First-principles data

Within transition-state theory on rev-vdW-DF2//r²SCAN+rVV10, the reaction PH2(tBu) → PH2* + tBu* (opening one of the surface's Si-O bonds; PH2(tBu) = (tert-butyl)phosphine) on dried amorphous SiO2 with 1.4 × 10¹⁴ free OH/cm² and strained, exposed surface Si (supercell area 1.45 nm², p_gas = 10 Pa) (remark: this method missed its lab check on sticking probabilities; one patch of a glass that a learned potential made; the slab has a lower form; with estimated vibrations) is found to have a log10 of the forward rate constant from the adsorbed state (s⁻¹) at 250 °C of -5.1.